Compound & Method & Remark & Harmonic heat capacity at 100 K [J g⁻¹ K⁻¹] & Harmonic heat capacity at 150 K [J g⁻¹ K⁻¹] & Harmonic heat capacity at 200 K [J g⁻¹ K⁻¹] & Harmonic heat capacity at 250 K [J g⁻¹ K⁻¹] & Harmonic heat capacity at 300 K [J g⁻¹ K⁻¹] & Harmonic heat capacity at 400 K [J g⁻¹ K⁻¹] \\
\hline
Ge–Si–As–Se glass (17 at.% Ge, 15 at.% Si, 8 at.% As and 60 at.% Se) & r²SCAN+rVV10 & a learned potential made the glass & 0.222 & 0.272 & 0.300 & 0.317 & 0.328 & 0.339 \\
SnSiWO$_x$ glass (Sn:Si:W = 80:12:8) & r²SCAN+rVV10 & a learned potential made the glass & 0.157 & 0.236 & 0.298 & 0.346 & 0.382 & 0.430 \\